Simulation summary

## SrTeF₆ (C2/m, no. 12)
SG4 results
remark: doubtful: it includes the strain energy of another functional's geometry
formation enthalpy: -2.73 eV/atom

## GaCl (Cmcm, no. 63)
rVV10 results
V/N: 25.8 Å3/atom

## ZrSi2C3 (Imm2), +3% uniaxial strain along [010]
vdW-DF results
strain energy per atom: 7.139 meV/atom
uniaxial stress (+ tensile, − compressive): 5.943 GPa

## NaCaLaCl₆ (P3, no. 143)
DFT (PBEsol) results
V/N: 22.9 Å3/atom

## AuSnAs (R3m)
DFT-LDA results
remark: doubtful
mean high-frequency relative permittivity: 13.36
direction-averaged n(0): 3.655

## PtNiTe4 (C2/m)
HISS+SOC results
calculated Eg: 0.00 eV

## Si₂SO₃ (C2, no. 5)
r2SCAN meta-GGA results
density: 2.271 g/cm3
mean nearest-neighbour (NN) spacing: 1.698 Å
lattice parameter along the a axis: 8.855 Å
b: 4.845 Å
cell parameter along the c axis: 5.356 Å
conventional unit-cell parameter β: 119.9 °

## Cu₂NiSiO₄ (P2/m, no. 10), +1.6% uniaxial strain parallel to [001]
HLE17 results
magnetic moment per atom: 0.25 μB/atom